Computed values

formula  symmetry  case  theory  remark  result
LaCu10In  Pmmm  neutral Cu vacancy (site 4 of 5), 24-atom cell, from the pure elements  optPBE-vdW  doubtful: it includes the strain energy of another functional's geometry  formation energy 0.32 eV
Ag2LiPO4  I-4  -  MACE-MPA-0 (machine-learned potential)  -  formation energy -1.64 eV per atom
MnP-type RhSb  -  (001) facet, 12.6 Å film  r²SCAN  -  work function 4.68 eV
BaIr2BAs  I4mm  -  GGA-PBEsol  -  volume 18.8 Å³ per atom